First-principles data

PBE gives V2Cl in C222 a formation energy from the elements of -0.16 eV per atom.
PET-MAD-S 1.6 (machine-learned potential) gives Hf₂TaTiSi₈ in Pm, No. 6 a formation energy from the elements of -0.49 eV per atom.
PET-OMAD-S (machine-learned potential) predicts that TiGeSi in C2/c, No. 15 has a formation energy from the elements of -0.58 eV per atom.
PET-MAD-S 1.6 (machine-learned potential) predicts that Hg3Zn3TeSe5 in P31m has a formation energy from the elements of -0.50 eV per atom.
PBEsol gives HfSnO₄ in Cmmm, No. 65 a formation energy from the elements of -2.63 eV per atom.
LDA gives Mg2AsI in P3m1 (remark: doubtful: it includes the strain energy of another functional's geometry) a formation energy from the elements of -0.89 eV per atom.
r2SCAN gives TaNb3S8 in P-3m1 (remark: doubtful: it includes the strain energy of another functional's geometry) a formation energy from the elements of -1.15 eV per atom.
PBEsol predicts that an atomically thin sheet of TiSSe in P3m1, No. 156 (1L) (remark: doubtful: it includes the strain energy of another functional's geometry) has a formation energy from the elements of -1.24 eV per atom.
MACE-MPA-0 (machine-learned potential) gives HfZrAs₂Br₂ in P2/m, No. 10 (remark: doubtful: it includes the strain energy of another functional's geometry) a formation energy from the elements of -0.84 eV per atom.
r²SCAN+D4 predicts that As₄P₃I₃ in Cm, No. 8 (remark: doubtful: it includes the strain energy of another functional's geometry) has a formation energy from the elements of 0.21 eV per atom.
PET-OMat-S+D3(BJ) (machine-learned potential) predicts that YTaBr₈ in P2, No. 3 has a formation energy from the elements of -1.55 eV per atom.
PBE gives In₆P₅As in R3, No. 146 a formation energy from the elements of -0.23 eV per atom.
PBEsol predicts that CuNiS₂ in P3m1, No. 156 has a formation energy from the elements of -0.28 eV per atom.
r2SCAN predicts that BeFeCo₂ in Fm3̄m, No. 225 (remark: doubtful: it includes the strain energy of another functional's geometry) has a formation energy from the elements of -0.16 eV per atom.
SevenNet-l3i5 (machine-learned potential) gives LaSi₂TaO₈ in I4̄m2, No. 119 a formation energy from the elements of -2.84 eV per atom.
SevenNet-0 (machine-learned potential) gives YScO₃ in R3, No. 146 a formation energy from the elements of -3.48 eV per atom.
PBE predicts that CsRb₂Sn₃Br₉ in P3̄m1, No. 164 has a formation energy from the elements of -1.29 eV per atom.
r2SCAN predicts that TiMo₃N₄ in P6₃/mmc, No. 194 (remark: doubtful: it includes the strain energy of another functional's geometry) has a formation energy from the elements of -0.82 eV per atom.
optB86b-vdW predicts that NbWS₂Se₂ in Cm, No. 8 (remark: doubtful: it includes the strain energy of another functional's geometry) has a formation energy from the elements of -0.90 eV per atom.
PBEsol predicts that Na₄IrO₄ in I4/m, No. 87 has a formation energy from the elements of -1.23 eV per atom.
SevenNet-l3i5 (machine-learned potential) gives Sc₄In₂Al₃GaN₁₀ in Cm, No. 8 a formation energy from the elements of -1.02 eV per atom.
PBEsol predicts that TiTa₂NbC₄ in P2/m, No. 10 (remark: doubtful: it includes the strain energy of another functional's geometry) has a formation energy from the elements of -0.81 eV per atom.
PBEsol gives RbAu₄In₂ in I4/mcm, No. 140 a formation energy from the elements of -0.25 eV per atom.
PBEsol gives Na₆AgAuO₂ in Fm3̄m, No. 225 a formation energy from the elements of -0.70 eV per atom.